The reaction Ru(tmm)(CO)3 → Ru(tmm)(CO)2* + CO (Ru(tmm)(CO)3 = tricarbonyl(trimethylenemethane)ruthenium) at a full inhibitor layer of butylamine (bound by BuNH2 → C4H11N*; 1.7 per nm²) on a-Si3N4 surface bearing 4.3 NH2 groups and 4.3 NH groups per nm² (1.16 nm² cell, gas at 10 Pa) was studied in transition-state theory on rev-vdW-DF2//r2SCAN+rVV10 (remark: not checked against measurements; an unconfirmed saddle; its edge-sharing tetrahedra may be unusually reactive; one patch of a glass that a learned potential made; the reference layer relaxed to a lower form; the slab has a lower form; with estimated vibrations), where its log10(r_net / s⁻¹) per site at 150 °C, competing reactions neglected equals -15.1, its log10(r_net / s⁻¹) per site at 250 °C, competing reactions neglected equals -12.3 and its log10(r_net / s⁻¹) per site at 350 °C, competing reactions neglected equals -10.3.